GeSi2 [C2/c], (001) surface, 9.7 Å film, hydrogen-capped
functional: AM05
remark: doubtful: it includes the strain energy of another functional's geometry
excess energy per unit surface area vs. the bulk and free H2 molecules: 0.111 J/m²

lonsdaleite (C), (10-10) facet, 13.1 Å film, hydrogen-capped
functional: DFT-r2SCAN
remark: doubtful: it includes the strain energy of another functional's geometry
excess energy per unit surface area vs. the bulk and free H2 molecules: -0.668 J/m²

(11-20) SiGe surface [P-3m1, No. 164], 9.9 Å film, hydrogen-capped
functional: DFT-r2SCAN
remark: doubtful: it includes the strain energy of another functional's geometry
excess energy per unit surface area vs. the bulk and free H2 molecules: 0.246 J/m²

(11-20) GeSi3 surface [R3m, No. 160], 3.9 Å film, hydrogen-capped
functional: DFT-PBEsol
excess energy per unit surface area vs. the bulk and free H2 molecules: 0.208 J/m²

SnGe4Si [P3m1], (11-20) surface, 6.1 Å film, hydrogen-capped
functional: DFT-PBEsol
excess energy per unit surface area vs. the bulk and free H2 molecules: 0.294 J/m²

(10-10) 2H-SiC surface [P6_3mc, No. 186], 10.7 Å film, hydrogen-capped
functional: PET-OMAD-S (machine-learned potential)
excess energy per unit surface area vs. the bulk and free H2 molecules: -0.025 J/m²

(111) diamond cubic Sn surface, 11.3 Å film, hydrogen-capped
functional: DFT-PBEsol
excess energy per unit surface area vs. the bulk and free H2 molecules: 0.391 J/m²

(001) Ge2Si surface [Cmcm, No. 63], 13.1 Å film, hydrogen-capped
functional: DFT-PBE
excess energy per unit surface area vs. the bulk and free H2 molecules: 0.238 J/m²

(11-20) hexagonal-diamond Ge surface, 12.0 Å film, hydrogen-capped
functional: DFT-PBE
remark: doubtful: it includes the strain energy of another functional's geometry
excess energy per unit surface area vs. the bulk and free H2 molecules: 0.334 J/m²

SnSi2 [I41/amd], (101) surface, 8.0 Å film, hydrogen-capped
functional: DFT-PBE
remark: doubtful: it includes the strain energy of another functional's geometry
excess energy per unit surface area vs. the bulk and free H2 molecules: 0.184 J/m²

SnSi5 [P3m1], (11-20) surface, 6.0 Å film, hydrogen-capped
functional: PET-MAD-S 1.6 (machine-learned potential)
excess energy per unit surface area vs. the bulk and free H2 molecules: 0.207 J/m²

(010) SnSi2Ge3 surface [Imm2, No. 44], 6.1 Å film, hydrogen-capped
functional: DFT-PBEsol
excess energy per unit surface area vs. the bulk and free H2 molecules: 0.266 J/m²

(11-20) wurtzite SnC surface [P6_3mc, No. 186], 3.5 Å film, hydrogen-capped
functional: DFT-PBEsol
excess energy per unit surface area vs. the bulk and free H2 molecules: -0.325 J/m²

(100) GeSi5 surface [Imm2, No. 44], 3.9 Å film, hydrogen-capped
functional: DFT (LDA)
remark: doubtful: it includes the strain energy of another functional's geometry
excess energy per unit surface area vs. the bulk and free H2 molecules: 0.124 J/m²

Ge2Si3 [C2/m], (001) surface, 10.6 Å film, hydrogen-capped
functional: DFT-PBEsol
excess energy per unit surface area vs. the bulk and free H2 molecules: 0.401 J/m²

(010) Si3Ge2Sn surface [Imm2, No. 44], 4.0 Å film, hydrogen-capped
functional: MACE-MPA-0 (machine-learned potential)
excess energy per unit surface area vs. the bulk and free H2 molecules: 0.124 J/m²

(11-20) Si3GeSn2 surface [P3m1, No. 156], 6.1 Å film, hydrogen-capped
functional: PET-OMAD-S (machine-learned potential)
excess energy per unit surface area vs. the bulk and free H2 molecules: 0.116 J/m²

(110) diamond cubic Si surface, 7.7 Å film, hydrogen-capped
functional: DFT-PBEsol
excess energy per unit surface area vs. the bulk and free H2 molecules: 0.180 J/m²

(110) SnGe surface [F-43m, No. 216], 6.6 Å film, hydrogen-capped
functional: MACE-MPA-0 (machine-learned potential)
excess energy per unit surface area vs. the bulk and free H2 molecules: 0.385 J/m²

(11-20) SiSn surface [P3m1, No. 156], 4.2 Å film, hydrogen-capped
functional: DFT-PBEsol
remark: doubtful: the reference from which the result counts may be unsound
excess energy per unit surface area vs. the bulk and free H2 molecules: 0.291 J/m²

Ge7Si [C2/m], (001) surface, 8.0 Å film, hydrogen-capped
functional: DFT-r2SCAN
remark: doubtful: it includes the strain energy of another functional's geometry
excess energy per unit surface area vs. the bulk and free H2 molecules: 0.348 J/m²

Ge3Si [C2/m], (100) surface, 13.0 Å film, hydrogen-capped
functional: DFT-r2SCAN
excess energy per unit surface area vs. the bulk and free H2 molecules: 0.295 J/m²

SnGe3 [P-3m1], (10-10) surface, 14.4 Å film, hydrogen-capped
functional: DFT (LDA)
remark: doubtful: it includes the strain energy of another functional's geometry
excess energy per unit surface area vs. the bulk and free H2 molecules: 0.158 J/m²

(110) Sn2GeSi surface [C2/m, No. 12], 12.2 Å film, hydrogen-capped
functional: DFT-PBE
excess energy per unit surface area vs. the bulk and free H2 molecules: 0.418 J/m²